Computed values

Formula & Space group & System & Theory & Remark & Energy of the true interstitial above the lowest form, where it takes a host atom's site [eV] \\
\hline
hexagonal TaN (tantalum(III) nitride) & No. 189 & $\mathrm{Si_{i}}$ migration & PBEsol on r2SCAN geometries & not checked against measurements & 2.28 \\
cubic RuSi (ruthenium monosilicide) & No. 221 & $\mathrm{Nb_{i}}$ migration & RPBE on r2SCAN geometries & not checked against measurements & 1.56 \\